Calculated properties

ZrTiGeSi3 (space group C2), (100) surface, 10.9 Å film by GGA-PBE -> density of states within about 0.2 eV of the Fermi level 0.504 states/eV per atom
LaSb2As3 (space group P-6m2), neutral H(i) center, 24-atom supercell by GGA-PBE -> largest shift of a host atom 0.074 Å
HfZr (space group P-6m2), (11-20) surface, 12.9 Å film by GGA-PBE -> work function 3.1 eV
Zr3HfSi8 (space group C222) by GGA-PBE -> lattice constant a 5.099 Å, lattice constant b 8.967 Å, lattice constant c 8.682 Å
nickel (space group Fm-3m) by GGA-PBEsol -> net magnetic moment 0.6 μB per atom [experimental value: saturation moment per atom 0.6 μB (bulk)]
FeBi2ScO6 (space group R3) by GGA-PBE -> largest spin moment on one atom 3.951 μB
AgThPO (100) (space group P4/nmm), 4.0 Å thick film by GGA-PBEsol -> surface energy 1.2 J/m²
InGaAsSb (space group P3m1), (11-20) surface, 4.3 Å film by GGA-PBEsol -> ionization potential 5.2 eV
Li3Al2GaO6 (space group C2/m), (010) surface, 8.5 Å film by r²SCAN -> mean distance to the nearest neighbour 1.881 Å, distance between the film's outermost nuclei 7.188 Å, shortest distance between two atoms 1.756 Å
WSiGe (010) (space group Pmmn), 8.0 Å thick film by r²SCAN (remark: doubtful: it includes the strain energy of another functional's geometry) -> surface energy 2.0 J/m²
PdIrGe (space group P31m), Al(Ge) center (next to 3 Ir and 6 Pd), substitution level 1/9 by GGA-PBE -> lattice constant a 6.487 Å, lattice constant c 3.810 Å, mean distance from the doped site to its 9 nearest neighbours 2.598 Å, change in volume per atom -0.170 %
1T-titanium diselenide (space group P-3m1), ultrathin sheet, 4 ML by DFT-LDA -> work function 5.6 eV
ZnMgTe2 (11-20) (space group R3m), 8.8 Å thick film by GGA-PBEsol -> surface energy 0.3 J/m²
potassium hexafluoroplatinate(IV) (space group P-3m1), Cs(K) center, substitution level 1/12 by PET-OMAD-S (machine-learned potential) -> substitution energy 0.1 eV
W2CuLi2O8 (space group P-1), N(O) center (next to 1 Li and 1 W), doped with 6.25% nitrogen by GGA-PBEsol -> net spin moment of the cell 1 μB, largest spin moment on one atom 0.362 μB
Al3Ag, thin film exposing the (100) face, thickness ≈ 10 Å, indexed as {111} in the underlying cubic cell, Sn substituted for the outermost Al by r²SCAN (remark: doubtful) -> density of states within about 0.2 eV of the Fermi level 0.359 states/eV per atom
ZnCdMg6O8 (space group P2/m), neutral Va(Mg) center (site 4 of 4), 32-atom supercell by WC -> net spin moment of the cell 1.998 μB, largest spin moment on one atom 0.245 μB
Ga4AlSb5 (space group R3m) by SevenNet-l3i5+D3(BJ) (machine-learned potential) -> bulk modulus 44 GPa
Ga2InP2As (100) (space group Imm2), 6.1 Å thick film by HSE06@PBE -> calculated band gap 1.1 eV
Mg4Cr4P4Br3Cl (space group Imm2) by GGA-PBEsol -> net magnetic moment 1.0 μB per atom
MgHgSeTe (11-20) (space group R3m), 6.7 Å thick film by r2SCAN+D4 -> electron affinity 3.9 eV
GeSn3Si2N8 (space group Pm) by PET-OMat-S (machine-learned potential) -> shear modulus (Hill average) 51.97 GPa, Young's modulus (Hill average) 139.2 GPa, Poisson's ratio (Hill average) 0.339, Vickers hardness (empirical estimate) 7.848 GPa, longitudinal speed of sound in a polycrystal 6.505 km/s, transverse speed of sound in a polycrystal 3.212 km/s
Bi2MnTe4, neutral Va(Te) center (next to 3 Bi) in a sheet, 28-atom simulation cell, with respect to the elemental phases by GGA-PBEsol -> formation energy 1.2 eV
CrAgTe2 (11-20) (space group R3m), 8.2 Å thick film by DFT-LDA -> largest spin moment on one atom 3.495 μB